Simulation summary

Task: estimate the r2SCAN+U result for Sr$_{2}$CoUO$_{6}$ (P2$_{1}$/c).
Answer: largest atomic moment 2.61 μB, magnetisation 0.00 T and lead of parallel spins over the best other order -1 meV per magnetic atom

Q: What does G0W0 with the Bethe-Salpeter equation (from r2SCAN) give for BeSO4 (P3121)?
A: The energy of the lowest direct exciton by G0W0 and the Bethe-Salpeter equation is 9.58 eV and the computed binding energy of the exciton that the optical gap counts is 1.53 eV.